crystal  symmetry  system  method  remark  result
aluminum phosphide (AlP)  No. 216  (111) surface, 19.0 Å slab with stepped termination, surface cell a = 7.74 Å, b = 7.74 Å, γ = 60°, one of its two surfaces, Al site at depth 0.09 Å from the outermost atom  r2SCAN meta-GGA  may depend on the slab's thickness  Bader charge 2.04 e; shortest Al-P distance 2.284 Å
Pd₂Al₃(101̄0) surface  No. 164  D513 structure, 18.2 Å slab, cut between atomic planes 1.22 Å apart, with Al outermost on one side and Pd and Al on the other, reconstructed in a cell of 5.16 × 8.43 Å, on the side cut with Pd and Al outermost, for the Pd atom 1.08 Å below the outermost atom  r2SCAN meta-GGA  -  Bader charge -2.39 e; shortest Pd-Al distance 2.511 Å
silica (SiO₂)  No. 152  (011̄1) surface, α-quartz slab 16.7 Å thick, stepped termination in a 7.31 Å × 9.83 Å cell with γ = 110°, on one of its two faces, Si 1.09 Å beneath the outermost atom  r2SCAN meta-GGA  the slab may have begun to change phase, so it may depend on the thickness; the clean faces are a reconstruction, which may need heat to form; may depend on the slab's thickness; the indices depend on the axes' setting, which may be turned 180° about c from the usual one  Bader charge (the lower of its 2 distinct values) 3.22 e; Bader charge (the higher of its 2 distinct values) 3.23 e; shortest Si-O distance (the lower of its 2 distinct values) 1.608 Å; shortest Si-O distance (the higher of its 2 distinct values) 1.621 Å
tantalum nitride (TaN)  No. 187  (011̄2) surface, WC-type structure, 16.3 Å slab, cut between atomic planes 0.42 Å apart, with N outermost on one side and Ta on the other, reconstructed in a cell of 2.94 × 11.69 Å, on the side cut with N outermost, for the Ta atom 0.77 Å below the outermost atom  r2SCAN meta-GGA  r2SCAN probably overstates the clean faces' magnetism  Bader charge 2.05 e; shortest Ta-N distance 1.922 Å; atomic magnetic moment 0.00 μB
zirconium dioxide (ZrO₂)  No. 137  (001) surface, tetragonal structure, 15.7 Å slab, cut between atomic planes 0.56 Å apart, with O outermost on both sides, reconstructed in a cell of 3.60 × 7.20 Å, for the outermost O atom  r2SCAN meta-GGA  -  Bader charge -1.28 e; shortest O-Zr distance 1.988 Å
strontium oxide (SrO)  No. 225  (110) surface, 16.4 Å slab model cleaved along a stepped path, 5.16 Å by 7.30 Å cell, Sr atom 1.69 Å deeper than the atom nearest the vacuum  r2SCAN meta-GGA  -  Bader charge 1.52 e; shortest Sr-O distance 2.384 Å
molybdenum monocarbide (MoC)  No. 187  (101̄0) surface, WC-structured slab, 17.7 Å thick, cut with steps, 5.64 by 5.82 Å periodic cell, on one of the two faces, the C atom 0.05 Å below the topmost atom  r2SCAN meta-GGA  -  Bader charge -0.99 e; shortest C-C distance 1.505 Å
carbon (C)  No. 227  (110) surface, 18.9 Å slab model cleaved along a stepped path, 2.52 Å by 7.12 Å cell, C atom 0.61 Å deeper than the atom nearest the vacuum  r2SCAN meta-GGA  -  Bader charge -0.04 e; shortest C-C distance 1.437 Å; atomic magnetic moment 0.03 μB